DFT results

We ran DFT (r2SCAN) on a V_{Cs}⁰ center in rock-salt CsF (32-atom supercell) and found that its average nearest-neighbor outward relaxation at the defect site is 0.176 Å and its maximum host-atom displacement is 0.178 Å.
When a neutral N vacancy (next to 3 Al, 2 Sc and 1 Y) in YScAlN3 in P1 (24-atom cell) is calculated with DFT (r2SCAN), the average nearest-neighbor outward relaxation at the defect site is 0.081 Å and the maximum host-atom displacement is 0.160 Å.
When a Ge_{Sn}⁰ center (next to 3 C and 1 Ge) in ordered SnSi1.5Ge0.5C2 in #8 (30-atom supercell) is calculated with DFT (PBE), the average nearest-neighbor outward relaxation at the defect site is -0.034 Å and the maximum host-atom displacement is 0.269 Å.
When a V_{N}⁰ center (next to 3 Ge and 1 Si) in ordered Ge2.5Si0.5N4 in #216 (28-atom supercell) is calculated with DFT (PBEsol), the average nearest-neighbor outward relaxation at the defect site is 0.019 Å and the maximum host-atom displacement is 0.072 Å.
When a V_{Ta}⁰ center in TaWS2Se2 in #187 (24-atom supercell) is calculated with r²SCAN+D3(BJ), the average nearest-neighbor outward relaxation at the defect site is 0.057 Å and the maximum host-atom displacement is 0.083 Å.
We ran DFT (PBE) on an Au_{Sn}⁰ center (site 1 of 2) in Au3Ag3Sn2 in #38 (32-atom supercell) and found that its average nearest-neighbor outward relaxation at the defect site is -0.048 Å and its maximum host-atom displacement is 0.100 Å.
When a Cd_{Zn}⁰ center (site 2 of 2) in ordered Cd0.5Zn0.5O in #156 (32-atom supercell) is calculated with DFT (r2SCAN), the average nearest-neighbor outward relaxation at the defect site is 0.169 Å and the maximum host-atom displacement is 0.185 Å.
When a neutral F vacancy (site 6 of 8) in Ba3CdF8 in Pm (24-atom cell) is calculated with DFT (PBEsol), the average nearest-neighbor outward relaxation at the defect site is -0.168 Å and the maximum host-atom displacement is 0.732 Å.
We ran DFT (r2SCAN) on a V_{N}⁰ center (site 3 of 3) in Ti6CN5 in #2 (24-atom supercell) and found that its average nearest-neighbor outward relaxation at the defect site is 0.062 Å and its maximum host-atom displacement is 0.067 Å.
We ran DFT (PBEsol) on a V_{Ti}⁰ center (site 2 of 2) in Ti2IrPdSi4 in #6 (32-atom supercell) and found that its average nearest-neighbor outward relaxation at the defect site is -0.099 Å and its maximum host-atom displacement is 0.189 Å.
We ran DFT (PBEsol) on a C_{N}⁰ center (site 2 of 2) in Hf4CN2 in #67 (28-atom supercell) and found that its average nearest-neighbor outward relaxation at the defect site is -0.001 Å and its maximum host-atom displacement is 0.014 Å.
When a V_{Si}⁰ center in TiSiO4 in #65 (24-atom supercell) is calculated with DFT (PBEsol), the average nearest-neighbor outward relaxation at the defect site is 0.229 Å and the maximum host-atom displacement is 0.460 Å.